- unpassivated silicon (100) in the p(2×2) tilted-dimer structure, surface Si atom (bonded to 3 Si, and to C of the adsorbate; 0.2 Å below the adsorbate-free surface's top heavy atom) beside reacted AlEt3 (split into C4H10Al (on Si) and C2H5 (on Si)), coverage 0.85 per nm²: r²SCAN+rVV10 (remark: other products may be lower) shortest Si–Si bond length 2.37 angstrom, longest Si–Si bond length 2.40 angstrom, d(Si–C_ads) 1.89 angstrom